Compound, Case, Theory, Remark, Result
In-Ga-O in the amorphous phase (In:Ga at. ratio 1:5), "O atom (bonded to 3 Ga; 3.14 Å from the defect) at an O vacancy with two H 4.0 and 5.8 Å away (charge +2; as one H on metal and a hydroxyl; the missing O was bonded to 3 Ga; the metals nearest to the vacant site are Ga at 2.1 Å, Ga at 2.2 Å, Ga at 2.6 Å, Ga at 2.8 Å and Ga at 3.0 Å)", LAK on r2SCAN geometries, such values missed their lab check; a learned potential made the glass; includes a lasting rearrangement of the glass, oxygen-17 quadrupolar coupling C_Q 4.54 MHz
In-Zn-O in the amorphous phase (In:Zn at. ratio 1:1), "O atom (bonded to 1 In and 3 Zn; 3.14 Å from the defect) at an O vacancy (charge +2; the missing O was bonded to 2 In and 2 Zn; nearest metals Zn at 2.4 Å, In at 2.5 Å, Zn at 2.7 Å, In at 2.8 Å and Zn at 2.9 Å)", HSE06 on r2SCAN geometries, such values missed their lab check; a learned potential made the glass, oxygen-17 quadrupolar coupling C_Q -2.77 MHz
In-Ga-O in the amorphous phase (In:Ga at. ratio 2:1), "O atom (bonded to 2 In and 1 Ga; 2.79 Å from the defect) at an O vacancy (charge 0; the missing O was bonded to 2 In and 1 Ga; nearest metals Ga at 1.5 Å, In at 1.9 Å, In at 2.4 Å, In at 3.2 Å and Ga at 3.3 Å)", LAK on r2SCAN geometries, such values missed their lab check; a learned potential made the glass, oxygen-17 quadrupolar coupling C_Q 5.06 MHz
InGaZnO4 in the amorphous state, "O atom (bonded to 1 In and 2 Ga; 3.19 Å from the defect) at interstitial H (charge -1; as a hydroxyl; nearest metals Ga at 2.6 Å, Ga at 2.7 Å, In at 2.9 Å, Ga at 3.0 Å and Ga at 3.4 Å)", HSE06 on r2SCAN geometries, "such values missed their lab check; a learned potential made the glass; metals trap two of the electrons, and in HSE06 such forms are almost never as stable as charge +1; includes a lasting rearrangement of the glass", oxygen-17 quadrupolar coupling C_Q 4.57 MHz
In-Ga-O in the amorphous phase (In:Ga at. ratio 1:2), "O atom (bonded to 3 In at 2.10 to 2.16 Å), defect-free, quenched sample 5", HSE06 on r2SCAN geometries, such values missed their lab check; a learned potential made the glass, oxygen-17 quadrupolar coupling C_Q 5.57 MHz
Ga-Zn-O in the amorphous phase (Ga:Zn at. ratio 1:2), "O atom (bonded to 2 Ga and 1 Zn; 2.88 Å from the defect) at an O vacancy holding two H (charge +2; as one H on metal and a hydroxyl; the missing O was bonded to 4 Zn; nearest metals Zn at 1.8 Å, Zn at 1.9 Å, Zn at 2.1 Å, Zn at 2.4 Å and Zn at 3.4 Å)", r2SCAN, such values missed their lab check; a learned potential made the glass, oxygen-17 quadrupolar coupling C_Q 5.49 MHz; asymmetry parameter η of the electric field gradient tensor 0.33
In-Zn-O in the amorphous phase (In:Zn at. ratio 1:3), "O atom (bonded to 4 Zn; 3.87 Å from the defect) at interstitial H (charge +1; as a hydroxyl; nearest metals Zn at 2.3 Å, Zn at 2.4 Å, In at 2.6 Å, In at 2.8 Å and In at 2.9 Å)", LAK on r2SCAN geometries, such values missed their lab check; a learned potential made the glass, oxygen-17 quadrupolar coupling C_Q 3.33 MHz
"In-Ga-Zn oxide (amorphous, 1:3:6 metal atomic ratio)", "O atom (bonded to 2 Ga and 2 Zn; 3.47 Å from the defect) at an O vacancy holding one H (charge +1; as H on metal; the missing O was bonded to 1 Ga and 3 Zn; nearest metals Zn at 1.8 Å, Zn at 1.8 Å, Zn at 2.7 Å, Zn at 2.9 Å and Ga at 2.9 Å)", HSE06 on r2SCAN geometries, such values missed their lab check; a learned potential made the glass; includes a lasting rearrangement of the glass, oxygen-17 quadrupolar coupling C_Q 1.25 MHz
Ga-Zn-O in the amorphous phase (Ga:Zn at. ratio 5:1), "O atom (bonded to 3 Ga; 3.12 Å from the defect) at an O vacancy holding one H (charge -1; as H on metal; the missing O was bonded to 2 Ga and 1 Zn; nearest metals Ga at 1.4 Å, Ga at 1.8 Å, Zn at 2.8 Å, Ga at 3.2 Å and Ga at 3.3 Å)", HSE06 on r2SCAN geometries, such values missed their lab check; a learned potential made the glass; metals trap two of the electrons, oxygen-17 quadrupolar coupling C_Q 6.56 MHz
Ga-Zn-O in the amorphous phase (Ga:Zn at. ratio 2:1), "O atom (bonded to 2 Ga and 1 Zn at 1.85 to 2.00 Å) (the lower in coupling of 2 such), defect-free, quenched sample 8", r2SCAN, "such values missed their lab check; a learned potential made the glass; the sign means little, as η is near 1", oxygen-17 quadrupolar coupling C_Q 5.00 MHz; asymmetry parameter η of the electric field gradient tensor 0.99
amorphous In-Zn oxide (In:Zn = 2:1), "O atom (bonded to 4 In; 2.04 Å from the defect) at an O vacancy (charge +2; the missing O was bonded to 3 In; nearest metals In at 1.9 Å, In at 2.2 Å, In at 2.5 Å, In at 3.0 Å and In at 3.2 Å)", HSE06 on r2SCAN geometries, such values missed their lab check; a learned potential made the glass, oxygen-17 quadrupolar coupling C_Q 3.14 MHz
amorphous In-Ga-Zn oxide (In:Ga:Zn = 4:2:3), "O atom (neighbours Ga at 1.97 Å (which has 6 O), In at 2.09 Å (4 O), In at 2.09 Å (5 O); 3.55 Å from the defect) at an O vacancy holding one H (charge -1; as H on metal; the missing O was bonded to 1 In, 1 Ga and 2 Zn; nearest metals Ga at 1.7 Å, Zn at 1.9 Å, Zn at 1.9 Å, In at 2.6 Å and Ga at 3.2 Å)", LAK on r2SCAN geometries, "such values missed their lab check; a learned potential made the glass; metals trap two of the electrons, and in HSE06 such forms are almost never as stable as charge +1", oxygen-17 quadrupolar coupling C_Q 5.29 MHz; asymmetry parameter η of the electric field gradient tensor 0.44
amorphous In-Zn oxide (In:Zn = 5:1), "O atom (bonded to 2 In and 1 Zn; 3.17 Å from the defect) at interstitial H (charge -1; as a hydroxyl; nearest metals Zn at 2.5 Å, Zn at 2.7 Å, In at 2.8 Å, In at 2.8 Å and In at 2.9 Å)", r2SCAN, "such values missed their lab check; a learned potential made the glass; it may ionize in a larger cell; metals trap two of the electrons, and in HSE06 such forms are almost never as stable as charge +1", oxygen-17 quadrupolar coupling C_Q 3.67 MHz; asymmetry parameter η of the electric field gradient tensor 0.36
Ga-Zn-O in the amorphous phase (Ga:Zn at. ratio 1:5), "O atom (bonded to 4 Zn; 3.60 Å from the defect) at an O vacancy holding one H (charge -1; as H on metal; the missing O was bonded to 1 Ga and 2 Zn; nearest metals Ga at 1.5 Å, Zn at 1.5 Å, Zn at 1.9 Å, Zn at 3.1 Å and Zn at 3.2 Å)", HSE06 on r2SCAN geometries, "such values missed their lab check; a learned potential made the glass; it may ionize in a larger cell; metals trap two of the electrons, and in HSE06 such forms are almost never as stable as charge +1; the sign means little, as η is near 1", oxygen-17 quadrupolar coupling C_Q 2.73 MHz
amorphous In-Ga-Zn oxide (In:Ga:Zn = 3:1:1), "O atom (bonded to 4 In; 3.13 Å from the defect) at an O vacancy with one H 2.7 Å away (charge -1; as H on metal; the missing O was bonded to 2 In and 1 Ga; the metals nearest to the vacant site are In at 1.5 Å, Ga at 1.7 Å, In at 2.9 Å, Zn at 3.2 Å and In at 3.3 Å)", HSE06 on r2SCAN geometries, "such values missed their lab check; a learned potential made the glass; metals trap two of the electrons, and in HSE06 such forms are almost never as stable as charge +1; includes a lasting rearrangement of the glass", oxygen-17 quadrupolar coupling C_Q 3.18 MHz
amorphous In-Ga oxide (In:Ga = 3:1), "O atom (bonded to 2 In and 1 Ga; 2.87 Å from the defect) at an O vacancy holding one H (charge +1; as H on metal; the missing O was bonded to 4 In; nearest metals In at 2.2 Å, In at 2.4 Å, In at 2.6 Å, In at 2.7 Å and Ga at 2.9 Å)", HSE06 on r2SCAN geometries, such values missed their lab check; a learned potential made the glass, oxygen-17 quadrupolar coupling C_Q 6.06 MHz
"In-Ga-Zn oxide (amorphous, 2:1:2 metal atomic ratio)", "O atom (bonded to 2 In and 1 Zn; 3.06 Å from the defect) at an O vacancy holding two H (charge +2; as one H on metal and a hydroxyl; the missing O was bonded to 3 In and 1 Zn; nearest metals Zn at 1.9 Å, In at 2.1 Å, In at 2.2 Å, Ga at 3.7 Å and In at 3.8 Å)", r2SCAN, such values missed their lab check; a learned potential made the glass, oxygen-17 quadrupolar coupling C_Q 3.95 MHz; asymmetry parameter η of the electric field gradient tensor 0.56
"In-Ga-Zn oxide (amorphous, 3:2:1 metal atomic ratio)", "O atom (bonded to 3 In and 1 Zn; 3.34 Å from the defect) at an O vacancy holding one H (charge -1; as H on metal; the missing O was bonded to 4 In; nearest metals In at 1.9 Å, In at 2.1 Å, In at 2.4 Å, In at 2.9 Å and Ga at 3.5 Å)", HSE06 on r2SCAN geometries, "such values missed their lab check; a learned potential made the glass; it may ionize in a larger cell; metals trap two of the electrons, and in HSE06 such forms are almost never as stable as charge +1", oxygen-17 quadrupolar coupling C_Q 1.20 MHz
amorphous Ga2O3, "O atom (bonded to 3 Ga; 3.97 Å from the defect) at an O vacancy holding two H (charge +2; as one H on metal and a hydroxyl; the missing O was bonded to 3 Ga; nearest metals Ga at 1.8 Å, Ga at 1.8 Å, Ga at 2.3 Å, Ga at 2.9 Å and Ga at 3.3 Å)", HSE06 on r2SCAN geometries, such values missed their lab check; a learned potential made the glass, oxygen-17 quadrupolar coupling C_Q 6.29 MHz
"In-Ga-Zn oxide (amorphous, 1:1:2 metal atomic ratio)", "O atom (bonded to 1 In and 2 Ga; 2.74 Å from the defect) at an O vacancy holding one H (charge +1; as H on metal; the missing O was bonded to 1 In, 1 Ga and 2 Zn; nearest metals Ga at 1.8 Å, Zn at 2.2 Å, In at 2.5 Å, Zn at 2.9 Å and Ga at 3.2 Å)", r2SCAN, such values missed their lab check; a learned potential made the glass, oxygen-17 quadrupolar coupling C_Q 5.79 MHz; asymmetry parameter η of the electric field gradient tensor 0.43
"In-Ga-Zn oxide (amorphous, 10:1:1 metal atomic ratio)", "O atom (bonded to 3 In; 3.09 Å from the defect) at interstitial H (charge -1; as a hydroxyl; nearest metals In at 2.6 Å, In at 2.6 Å, In at 2.7 Å, In at 2.8 Å and In at 3.1 Å)", r2SCAN, "such values missed their lab check; a learned potential made the glass; it may ionize in a larger cell; metals trap two of the electrons, and in HSE06 such forms are almost never as stable as charge +1", oxygen-17 quadrupolar coupling C_Q 4.81 MHz; asymmetry parameter η of the electric field gradient tensor 0.03
amorphous In-Ga-Zn oxide (In:Ga:Zn = 2:1:3), "O atom (bonded to 1 In and 2 Zn at 1.91 to 2.11 Å), defect-free, quenched sample 7", HSE06 on r2SCAN geometries, such values missed their lab check; a learned potential made the glass, oxygen-17 quadrupolar coupling C_Q 4.94 MHz
"In-Ga-Zn oxide (amorphous, 2:3:1 metal atomic ratio)", "O atom (bonded to 1 In and 2 Ga; 3.19 Å from the defect) at interstitial H (charge +1; as a hydroxyl; nearest metals Ga at 2.5 Å, In at 2.6 Å, In at 2.8 Å, In at 2.8 Å and In at 3.1 Å)", HSE06 on r2SCAN geometries, such values missed their lab check; a learned potential made the glass, oxygen-17 quadrupolar coupling C_Q 5.16 MHz
amorphous In-Ga-Zn oxide (In:Ga:Zn = 1:4:1), "O atom (bonded to 3 Ga and 1 Zn; 2.60 Å from the defect) at an O vacancy holding two H (charge +2; as one H on metal and a hydroxyl; the missing O was bonded to 1 In, 1 Ga and 1 Zn; nearest metals Ga at 2.0 Å, In at 2.2 Å, Zn at 2.2 Å, Ga at 3.2 Å and Ga at 3.8 Å)", HSE06 on r2SCAN geometries, such values missed their lab check; a learned potential made the glass, oxygen-17 quadrupolar coupling C_Q -2.37 MHz